Calculated properties

Calculations on Al4Fe3VMn4Ti4 (No. 215) with PBEsol (remark: doubtful) yield a calculated band gap E_g of 0.00 eV. Calculations on a Sn2InY2(100) slab (No. 127) (t_film = 11.6 Å) with HSE06 yield a calculated band gap E_g of 0.00 eV. With vdW-DF-cx, we obtain for an AuPd4(001) slab (No. 71) (t_film = 20.8 Å) a calculated band gap E_g of 0.00 eV. With HSE06, we obtain for Ba2Rh (P-3m1) a calculated band gap E_g of 0.00 eV.